[r2SCAN+rVV10] H₃AsO₄ (P1, no. 1), ISPIN = 1: density = 3.31 g/cm³, cohesive energy = 3.83 eV/atom
[r2SCAN+rVV10] RbNaSn₂O₃ (R32, no. 155): volume = 20.1 Å³/atom
[DFT-r2SCAN] Ba₃Sc₂Cr₂As₂O₅ (I4/mmm, no. 139): largest atomic moment = 3.19 μB, magnetisation = 0.00 T, size of the spin polarisation at Fermi level = 0.0 %, lead of parallel spins over the best other order = -82 meV per magnetic atom
[DFT-r2SCAN] NiB (P2₁3, no. 198): density = 7.25 g/cm³, cohesive energy = 5.46 eV/atom, states at Fermi level = 0.22 per eV per atom; vs experiment: NiB (CrB type, Cmcm): density 7.13 g/cm³
[DFT-r2SCAN] BaRuO₃ (P6₃/mmc, no. 194): density = 6.56 g/cm³, energy above competing phases = 25 meV/atom, cohesive energy = 5.39 eV/atom
[DFT-HSE06] Na₂RuTaO₆ (P2₁/c, no. 14): computed least direct gap = 1.56 eV, density = 6.27 g/cm³
[DFT-r2SCAN] Gd2Ru3Ir (P63/mmc): bulk modulus = 169 GPa
[DFT-r2SCAN] KTlAlF₅ (Amm2, no. 38): energy of formation = -3.17 eV/atom